Formula  System  Theory  Remark  Result
Ca-doped rock-salt MgO (2 Ca replacing Mg in 16 formula units)  one quasi-random cell, stress-free, space group Fmmm, pseudocubic axes a ≤ b ≤ c  DFT (PBEsol)  not checked against measurements  a-axis lattice constant 4.293 Å; unit-cell edge length b 4.293 Å; unit cell parameter c 4.294 Å; V per formula unit 19.79 Å3; max. cell-angle deviation from 90° 0.1 deg
low-density a-InGaZnO4 (ρ = 4.75 g/cm³)  Ga atom (bonded to 4 O; 3.32 Å from the defect) at interstitial H (charge -1; as H on metal; nearest metals Ga at 1.6 Å, Ga at 3.3 Å, Zn at 3.5 Å, Zn at 3.5 Å and Ga at 3.6 Å)  LAK on r2SCAN geometries  such values missed their lab check; a learned potential made the glass; usually not the lowest form at this charge; includes a lasting rearrangement of the glass  gallium-71 quadrupolar coupling C_Q 15.0 MHz
gas-phase reaction Ru(cymene) + Si(OH)(NH2)3 → RuH(OSi(NH2)3)(cymene)  second reactant: a molecular model of a silanol on nitride; surface modeled: silicon nitride; cymene: p-cymene  PBE0-D3(BJ)//ωB97X-D3(BJ) (ωB97X-V for some structures)  not checked against measurements; another of the model's groups binds in the highest saddle, which may lie too low  ΔH‡(298 K) relative to separated reactants on the singlet surface -84.6 kJ mol⁻¹
TaNI3 adsorbed on N-terminated ε-TaN(10-11)  -  rev-vdW-DF2  this method missed its lab check; some starts fell apart, so it may be short-lived  E_form using solid Ta and HI, NH3 and H2 gases as references -7.55 eV
the aqueous equilibrium [SiO2(OH)2]²⁻ + C6H5NO2 ⇌ [SiO2(C6H4NO2)(OH)]²⁻ + H2O  ligand, in any protonation state: picolinate  DLPNO-CCSD(T)/CBS//B3LYP-D4 plus ωB97M-V/SMD solvation with no outer waters  not checked against measurements, and ωB97M-V/SMD's mean absolute error on binding constants is 8.1 log units  log_10 K (25 °C) -3.4
initially bare HfO2(-111) (monoclinic phase), 6.9 O/nm² exchanged, 2 Cl in for every O out  1.31 nm² slab cell  r2SCAN+rVV10  a rebuilt layer, which a real surface needn't reach  q_Hf from Bader analysis before modification, averaged over surface Hf that will bond to 2 added Cl 2.69 e; post-modification mean Bader charge of surface Hf bound to 2 added Cl 2.65 e; mean interatomic distance, prior to modification, along the Hf–O back bonds that stay intact, for surface Hf binding 2 added Cl 2.175 Å; post-modification average Hf–O back-bond distance (unbroken bonds) at surface Hf sites with 2 added Cl 2.104 Å
otherwise clean silicon(001)-2×1 with one phosphorus atom bonded to the first atom as its dimer partner  reaction H* + H* → H2(g) (recombinative desorption) at neighbouring atoms of two dimers in one row (Si-H and Si-H), in-plane supercell area 2.36 nm²  transition-state theory on HSE06-D3(BJ)//r2SCAN+rVV10  r2SCAN+rVV10 missed its lab check on barriers; a bare dimer is flat rather than buckled in some state; its electronic state is in doubt  log10 k (k in s⁻¹) at 400 °C -2.2; log10 k (k in s⁻¹) at 600 °C 1.5; log10 k (k in s⁻¹) at 800 °C 3.9; log10 k (k in s⁻¹) at 1000 °C 5.6
H interstitial in 3:1:2 (In:Ga:Zn) amorphous In-Ga-Zn oxide  electron chemical potential at the CBM, 28 sampled sites that can bind excess electrons  hybrid DFT (HSE06)  a learned potential made the glass  share of sites most stable in charge state +1 100 %
vapor-phase elimination of atomic Cl from Si2HCl5 to give SiCl3SiHCl  parent molecule: pentachlorodisilane  ωB97M-V//ωB97X-D3(BJ)  not checked against measurements  BDE(0 K) 4.65 eV
Cu(111) (clean surface)  In atom (bonded to 3 C, and to 3 Cu of the surface) of intact adsorbed InMe3, areal coverage of 1.14 per square nanometer  r2SCAN+rVV10  at best metastable, as a reacted form is lower  d_min(In–C) 2.21 Å; max. In-C bond distance 2.22 Å; length of the shortest bond from indium to surface copper 2.81 Å; largest In(adsorbate)–Cu(surface) bond distance 2.82 Å; height relative to the topmost heavy atom of the surface before adsorption 2.4 Å
decomposition of surface-bound CH3CCH to surface-bound CH2CCH and hydrogen adatom on Mo(321)  -  harmonic transition-state theory on RPBE//rev-vdW-DF2  -  log10(k1/s⁻¹), forward step, T = 200 °C 8.1; log10(k1/s⁻¹), forward step, T = 300 °C 8.9; log10(k1/s⁻¹), forward step, T = 400 °C 9.4; log10 of the reverse rate coefficient in s⁻¹ per surface site at 300 °C, for unit coverages of the reacting species 8.2; log₁₀ of the surface reaction probability per collision from the gas phase at 300 °C 0.0
rutile-type TiO2 with 1 Al and 1 Ta substituted on the Ti sublattice per 8-formula-unit cell  lowest-energy site configuration examined, film of (110) orientation biaxially strained to +2%, P1 space group, axes as in ideal rutile with b ≥ a, single domain at 0 K with the cell held fixed  DFT (PBEsol)  the same calculation in r2SCAN+rVV10 missed its lab check; for one orientation of the dopants; the cell is polar, so this may be a frozen ferroelectric's response; undoped rutile TiO2 comes out much too soft  minimum eigenvalue of the total (electronic + ionic) dielectric tensor 110; median eigenvalue of the static permittivity tensor εs 165; largest eigenvalue of the static dielectric tensor 225
the reaction RhCl* → Rh* + Cl* on Al/Rh-terminated RhAl(110)  -  r2SCAN+rVV10//rev-vdW-DF2  the same calculation in rev-vdW-DF2 missed its lab check  transition-state energy relative to the adsorbed reactant 0.11 eV
gas-phase reaction ZnF(NH2)⁻ → Zn(NH2)⁻ + F  -  ωB97M-V//ωB97X-D3(BJ)  not checked against measurements  dissociation energy at 0 K 4.42 eV
LiF(100)  reaction Li* + PMe3(g) → Li(PMe3)* at a top Li atom (originally bonded to 5 F), 1.18 nm² slab cell  RPBE//r2SCAN+rVV10  not checked against measurements  reaction energy for uptake of the ligand 0.14 eV
parallel bilayer of HfS2 on H-MoTe2 with its upper layer shifted 5/12 of the cell's long diagonal from AbA AbC stacking  sites lettered from the bottom, anions in capitals, strained to a common lattice, AbA BcA is at 1/3  r2SCAN+rVV10  not checked against measurements; rough, as the gap is nearly or fully closed  total energy relative to the AbA BcA stacking configuration 11.50 meV per unit cell; d_int (distance between the layers' facing atomic planes) 3.340 Å; change in electrostatic potential from the bottom vacuum to the top vacuum -119.8 mV
gas-phase dissociation Sn(hmds) → Sn + hmds  hmds: bis(trimethylsilyl)amido  PBE0-D3(BJ)//ωB97X-D3(BJ)  not checked against measurements; an atom's spin-orbit lowering may be too small  BDE(0 K) 3.18 eV
gaseous IrCl(OH)  name: chloro(hydroxo)iridium  ωB97M-V//ωB97X-D3(BJ)  not checked against measurements  vertical electron affinity (VEA) 2.21 eV; adiabatic EA 2.46 eV; negative-ion vertical detachment energy 2.60 eV
N on O's site in amorphous In-Ga-Zn oxide (In:Ga:Zn = 3:2:1)  at an O site originally bonded to Zn at 2.01 Å, In at 2.04 Å, In at 2.10 Å  DFT (r2SCAN)  a learned potential made the glass; not checked against measurements, and a related check on crystals missed; a single hole may be bound too weakly; one site in one model  defect correlation energy U_eff -0.09 eV
bixbyite In2O3  Sn substituting for In, substitutional site 8a, coordination number 6 with O ligands, mean bond length at the site 2.18 Å  DD-RSH-CAM  -  dNN(Sn–O) at q = +1 2.08 Å; off-center distance of the Sn dopant, charge state +1 0.00 Å
amorphous indium-zinc oxide (1:2 In:Zn)  O atom (bonded to 1 In and 3 Zn; 3.10 Å from the defect) at an O vacancy holding two H (charge 0; as two H on metals; the missing O was bonded to 2 In and 2 Zn; nearest metals Zn at 1.9 Å, In at 2.1 Å, In at 2.2 Å, Zn at 3.0 Å and Zn at 3.3 Å)  LAK on r2SCAN geometries  such values missed their lab check; a learned potential made the glass  oxygen-17 quadrupolar coupling C_Q 2.07 MHz
amorphous In-Ga-Zn oxide (In:Ga:Zn = 4:1:1)  O atom (bonded to 1 In and 2 Ga at 1.85 to 2.13 Å), defect-free, quenched sample 1  DFT (r2SCAN)  such values missed their lab check; a learned potential made the glass  oxygen-17 quadrupolar coupling C_Q 5.34 MHz; asymmetry ηQ of the quadrupole coupling tensor 0.45
the reaction CCHCHCCHC* → CCHCHC* + CHC* on Rh(111) precovered with 4.0 N per nm²  1.01 nm² cell  rev-vdW-DF2  this method missed its lab check on clean surfaces' barriers; the layer rearranges into a higher form than its reference, and a lower one may exist  transition-state energy relative to the adsorbed reactant 1.58 eV
gas-phase dissociative ionization e⁻ + SiMe(NHMe) → Si(NHMe)⁺ + CH3 + 2 e⁻  -  B2GP-PLYP-D3(BJ)//ωB97X-D3(BJ)  not checked against measurements  minimum energy thermochemically required for the reaction at 0 K 9.61 eV